Simulation summary

beta1-AlCu3, magnesium substituting for copper (next to 4 Al and 4 Cu), 1 of 24 replaced / r2SCAN+rVV10 / substitution energy 0.8 eV